Calculated properties

Formula; System; Functional; Bader charge of Hf (one atom 3.2 Å from the defect's centre, the lower in value of 2 sorts there) [e]; Bader charge of Hf (mean over 2 atoms 3.2 Å from the defect's centre, the higher in value of 2 sorts there) [e]; Bader charge of O (one atom 3.3 Å from the defect's centre) [e]; Bader charge of O (one atom 3.5 Å from the defect's centre) [e]; Bader charge of O (one atom 3.7 Å from the defect's centre) [e]; Bader charge of O (one atom 3.8 Å from the defect's centre) [e]
monoclinic hafnia; carbon–tungsten complex (C_O–W_Hf), charge state +2, at the O site coordinated by 3 Hf at 2.04–2.14 Å; r²SCAN; 2.59; 2.66; -1.33; -1.35; -1.28; -1.30